Simulation summary

isolated neutral Cl–Lu diatomic system, lowest electronic state identified
functional: scalar-relativistic r2SCAN
HOMO energy at 1.3 Å: -4.10 eV
HOMO energy at 1.4 Å: -3.96 eV
HOMO energy at 1.5 Å: -3.89 eV
HOMO energy at 1.6 Å: -3.90 eV
HOMO energy at 1.8 Å: -4.04 eV
HOMO energy at 2 Å: -4.24 eV

isolated neutral F–Na diatomic system, lowest electronic state identified
functional: scalar-relativistic r2SCAN
HOMO energy at 0.1 Å: -2.33 eV
HOMO energy at 0.125 Å: -1.94 eV
HOMO energy at 0.15 Å: -4.16 eV
HOMO energy at 0.2 Å: -9.85 eV
HOMO energy at 0.25 Å: -8.08 eV
HOMO energy at 0.3 Å: -5.34 eV

isolated neutral Ti–Os diatomic system, lowest electronic state identified
functional: scalar-relativistic r2SCAN
HOMO energy at 0.7 Å: -3.16 eV
HOMO energy at 0.8 Å: -3.71 eV
HOMO energy at 0.9 Å: -3.76 eV
HOMO energy at 1 Å: -3.67 eV
HOMO energy at 1.1 Å: -3.60 eV
HOMO energy at 1.2 Å: -3.59 eV

an isolated pair of neutral H and C atoms, lowest electronic state found
functional: scalar-relativistic r2SCAN
HOMO energy at 0.6 Å: -6.84 eV
HOMO energy at 0.7 Å: -6.76 eV
HOMO energy at 0.8 Å: -6.70 eV
HOMO energy at 0.9 Å: -6.45 eV

isolated neutral Mg–K diatomic system, lowest electronic state identified
functional: scalar-relativistic r2SCAN
HOMO energy at 0.4 Å: -5.81 eV
HOMO energy at 0.45 Å: -5.31 eV
HOMO energy at 0.5 Å: -4.64 eV
HOMO energy at 0.6 Å: -3.11 eV
HOMO energy at 0.7 Å: -4.07 eV
HOMO energy at 0.8 Å: -3.55 eV

isolated neutral B–Nb diatomic system, lowest electronic state identified
functional: scalar-relativistic r2SCAN
HOMO energy at 0.4 Å: -4.29 eV
HOMO energy at 0.45 Å: -3.86 eV
HOMO energy at 0.5 Å: -3.44 eV
HOMO energy at 0.6 Å: -2.92 eV
HOMO energy at 0.7 Å: -2.82 eV
HOMO energy at 0.8 Å: -2.81 eV

isolated neutral Sn–Ba diatomic system, lowest electronic state identified
functional: scalar-relativistic r2SCAN
HOMO energy at 0.35 Å: -2.66 eV
HOMO energy at 0.4 Å: -4.73 eV
HOMO energy at 0.45 Å: -7.44 eV
HOMO energy at 0.5 Å: -7.53 eV
HOMO energy at 0.6 Å: -4.62 eV
HOMO energy at 0.7 Å: -4.52 eV

isolated neutral He–Te diatomic system, lowest electronic state identified
functional: scalar-relativistic r2SCAN
HOMO energy at 0.1 Å: -8.25 eV
HOMO energy at 0.125 Å: -8.22 eV
HOMO energy at 0.15 Å: -8.20 eV
HOMO energy at 0.2 Å: -8.05 eV
HOMO energy at 0.25 Å: -7.71 eV
HOMO energy at 0.3 Å: -7.57 eV